First-principles data

According to r2SCAN+rVV10, monoclinic AlNbO4 has a K0 of 196 GPa.
At the NEVPT2 level, Mg3ZnO4 (space group Pm-3m) shows an E(³T_2) of Ni²⁺ of 1.159 eV, a Ni²⁺ ³A_2 → ³T_1(F) transition energy of 1.96 eV and an energy of the ³T_1(³P) absorption band of Ni²⁺ of 3.50 eV.
At the r²SCAN level, Na3GdI2Br4 (space group C2) shows a density of 3.84 g/cm^3, an energy relative to competing phases of 6 meV/atom and a cohesive energy of the solid of 3.31 eV atom⁻¹.
According to r²SCAN, Sr3CoON2 (space group P4/mmm) has a computed E_gap of 0.56 eV.
According to r²SCAN, YPdPb (space group P-62m) (species: O2) has an energy released on O2 uptake of 10.49 eV per molecule and a first-step O2 uptake by mass of 4.5 %.
According to r²SCAN, Ca7Cu16MnS16 (space group P-3m1) has a density of 4.59 g/cm^3, an energy relative to competing phases of 28 meV/atom and a cohesive energy of the solid of 4.21 eV atom⁻¹.
At the r²SCAN level, Y2PtGa (space group P2_1/m) shows an atomic volume of 22.9 Å³/atom.
At the r²SCAN level, the (1 1 1) surface of Sr2Sc2O5 (space group C2/m) (remark: perhaps lowered by a distortion) shows a surface formation energy of 0.89 J/m^2.
At the r²SCAN level, the (10-12) surface of BaLa2Te3 (space group P-3m1) shows a r2SCAN E_ads(N2, molecular) of -0.36 eV.
At the r²SCAN level, tetragonal PbWO4 shows a shear modulus μ of 26 GPa and a Young modulus of 71 GPa.
According to r²SCAN, CoNiGa2 (space group P4/mmm) has an atomic volume of 11.8 Å³/atom.
At the r²SCAN level, the (0 1 0) surface of Na2MnSe2 (space group Ibam) shows a surface formation energy of 0.27 J/m^2.
At the r²SCAN level, Ba2AgInO4 (space group P4/mmm) shows a K0 of 88 GPa.
At the r²SCAN level, Zr3Sn4Sb2 (space group C2) shows a r²SCAN adsorption energy of F of -2.08 eV.
At the r2SCAN0 level, Y16Al15TiO48 (space group P-1) shows a computed E_gap of 4.09 eV.
According to HSE06, Ba(BF4)(PF6) (space group P-62m) has a computed minimum direct energy gap of 10.02 eV.